Calculated properties

## intermetallic MgIn6Bi2 (C2/c, No. 15)
r²SCAN+rVV10 results
magnitude of e²qQ/h at the Bi site: 280 MHz
max. NQR freq. (Bi): 46.2 MHz

## ordered Hf1.5Zr0.5Au (P4mm, No. 99)
DFT (r2SCAN) results
absorptive part of the interband relative permittivity at 0.5 eV: 38
absorptive part of the interband relative permittivity at 0.75 eV: 45
absorptive part of the interband relative permittivity at 1 eV: 35
absorptive part of the interband relative permittivity at 1.25 eV: 25
absorptive part of the interband relative permittivity at 1.5 eV: 27
absorptive part of the interband relative permittivity at 2 eV: 20

## PbVOBr4 (C2)
r²SCAN+U+rVV10 results
electron band mass: 4.00 m_0

## intermetallic YPdGa (P-62m, No. 189)
DFT (r2SCAN) results
per-atom electron population of the occupied Y(4d) states: 2.0
normalized first moment of the occupied Y 4d projected density of states about E_F: -2.45 eV
per-atom electron population of the occupied Pd(4d) states: 9.2
normalized first moment of the occupied Pd 4d projected density of states about E_F: -3.61 eV
per-atom electron population of the occupied Ga(4s) states: 1.2
normalized first moment of the occupied Ga 4s projected density of states about E_F: -6.41 eV

## yttrium zinc sulfide Y5ZnS4 (I4/m, No. 87)
DFT (r2SCAN) results
cell volume per atom: 21.9 Å^3/atom

## Tl3BiF6 (C2/m)
DFT (r2SCAN) results
electron band mass: 0.80 m_0

## titanium boride Ti3B4 (Immm, No. 71)
DFT (r2SCAN) results
L* value: 74
redness (a*): 2
b* (CIELAB color): -3
chroma (C*_ab): 3

## titanous chloride (P-1, No. 2)
r²SCAN+U+rVV10 shifted to the HSE06 gap results
calculated onset–gap separation (E_onset − E_gap): 0.08 eV
direct absorption onset at α = 10 μm⁻¹: 4.56 eV
absorption coefficient at 589 nm from direct transitions: 0.00 per μm
theoretical maximum power conversion efficiency of a 0.5 μm thick solar cell from direct absorption: 7.3 %

## L12 VIr3
DFT (r2SCAN) results
plasma frequency: 5.55 eV
v_F,rms: 6.14 ×10⁵ m/s
product of electrical resistivity ρ and carrier mean free path λ: 10.7 ×10⁻¹⁶ Ω m²

## intermetallic Cr2Pd6Cu (Fmmm, No. 69)
DFT (r2SCAN) results
electronic DOS at the Fermi energy: 0.76 per eV per atom

## SiAt4O12 (P-1, No. 2)
DFT (r2SCAN) results
mean net atomic charge of Si from Bader analysis: 3.33 e
mean net atomic charge of At from Bader analysis: 2.79 e
mean net atomic charge of O from Bader analysis: -1.21 e

## intermetallic NiRu4Ir5 (P4/mmm, No. 123)
DFT (r2SCAN) results
Ni 3d partial density of states at the Fermi level per eV per Ni atom: 1.43
Ru 4d partial density of states at the Fermi level per eV per Ru atom: 1.01
Ir 5d partial density of states at the Fermi level per eV per Ir atom: 0.72

## FeRuIrGa (F-43m)
DFT (r2SCAN) results
remark: metallic, and in good metals electrons carry most of the heat
bulk-to-shear modulus ratio: 2.06
longitudinal elastic wave velocity (v_l): 5.62 km s⁻¹
S-wave velocity V_S: 3.05 km s⁻¹
average sound speed v_avg: 3.41 km s⁻¹
Debye characteristic temperature: 427 K
minimum phonon thermal conductivity: 1.2 W m⁻¹ K⁻¹

## CsK2B4PO10 (P-1, No. 2)
DFT (r2SCAN) results
formation energy from the elements: -2.56 eV per atom

## Na2H2S (I4/mmm, No. 139)
DFT (r2SCAN) results
magnitude of e²qQ/h at the H site: 0.205 MHz
max. NQR freq. (H): 0.154 MHz
V_zz(S): 0.88 ×10²¹ V/m²
EFG asymmetry (S): 0.00
magnitude of e²qQ/h at the S site: 1.48 MHz
max. NQR freq. (S): 0.742 MHz

## intermetallic V2Rh3Pt3 (P-6m2, No. 187)
DFT (r2SCAN) results
Rh-site μ_spin magnitude (incl. SOC): 0.21 μB
net spin moment with SOC: 0.22 μB per formula unit

## intermetallic Sc4Pd2CuAg (R-3m, No. 166)
DFT (r2SCAN) results
cell volume per atom: 18.1 Å^3/atom

## barium gold arsenide BaAu4As2 (C2/m, No. 12)
r²SCAN+rVV10 results
mean imaginary part of the interband dielectric function from 800 to 2500 nm: 20

## tetragonal tungstia (P4/ncc, No. 130)
GW (G0W0 from r²SCAN) results
calculated VBM–CBM gap: 2.43 eV
expt.: WO3 (P21/c): band gap 2.8 eV (approximate)

## barium indium nitride Ba2InN (Cmcm, No. 63)
r²SCAN+rVV10 results
calculated VBM–CBM gap: 0.00 eV

## intermetallic TiTaRhIr (I-4m2, No. 119)
DFT (r2SCAN) results
R(450 nm): 55 %
R(550 nm): 55 %
R(633 nm): 51 %
R(650 nm): 51 %

## RbClO4 (Pnma)
DFT (r2SCAN) results
C44: 3.3 GPa
C55: 8.7 GPa
C66: 10.0 GPa

## intermetallic Dy3Pd2Ga9 (Immm, No. 71)
DFT (r2SCAN) results
absorption cross section per particle volume (C_abs/V) for a small sphere immersed in water, 400 to 700 nm: 11 μm²/μm³
absorption cross section per particle volume (C_abs/V) for a small sphere immersed in water, 700 to 1350 nm: 3.5 μm²/μm³

## ytterbium indium phosphide YbIn2P2 (R-3m, No. 166)
DFT (r2SCAN) results
formation energy from the elements: -0.78 eV per atom

## NH4BC4N4 (I41/a)
r²SCAN+SOC results
SOC-induced valence-band spin splitting: 0.00 meV
spin-splitting coefficient α_VB: 0.00 eV Å
SOC-induced conduction-band spin splitting: 0.00 meV
SOC-induced spin-splitting parameter α (conduction band): 0.00 eV Å

## ordered Mg0.5Hg0.5Cl2 (C2/m, No. 12)
r²SCAN+rVV10 results
electron band mass: 0.48 m_0

## AlSnO(BO3) (Pnma, No. 62)
DFT (r2SCAN) results
effective electron mass in the b direction: 1.0 m_0
c-axis electron effective mass: 1.8 m_0
a-axis electron effective mass: 2.7 m_0

## manganese bismuth telluride (C2/m, No. 12)
r²SCAN+rVV10 results
C11: 56.6 GPa
C12: 26.5 GPa
C13: 18.4 GPa
C22: 66.5 GPa
C23: 17.2 GPa
C33: 42.0 GPa

## Ba3SiF (C2/m, No. 12)
r²SCAN+rVV10 results
electronic DOS at the Fermi energy: 0.32 per eV per atom

## Ag2Pd(SO4)2 (P-1)
DFT (r2SCAN) results
compression modulus: 41 GPa

## intermetallic PdCuAuIn (F-43m, No. 216)
DFT (r2SCAN) results
plasma frequency: 8.40 eV
v_F,rms: 11.8 ×10⁵ m/s
product of electrical resistivity ρ and carrier mean free path λ: 8.20 ×10⁻¹⁶ Ω m²

## BiCoTeO6 (P-31c, No. 163)
r²SCAN+U results
V_zz(Bi): -15.2 ×10²¹ V/m²
EFG asymmetry (Bi): 0.00
magnitude of e²qQ/h at the Bi site: 156 MHz
max. NQR freq. (Bi): 25.9 MHz
V_zz(Co): -0.26 ×10²¹ V/m²
EFG asymmetry (Co): 0.00